Calculated properties

With RPBE on r2SCAN geometries, we obtain for Ir substituting for Ti in amorphous Ti<sub>47</sub>N<sub>33</sub>O<sub>20</sub> (site-averaged) (remark: not checked against measurements; a learned potential made the glass; some hops don't start from their lowest state; only 2 sites gave a value; sites were chosen for an easy hop of the host's atom) an E<sub>b</sub>(solute–V_Ti), neighbouring pair, positive for attraction of -0.03 eV and a vacancy-mechanism activation energy referenced to Ti self-diffusion, ΔE<sub>m</sub> − E<sub>b</sub> with E<sub>b</sub> positive for attraction of 0.07 eV.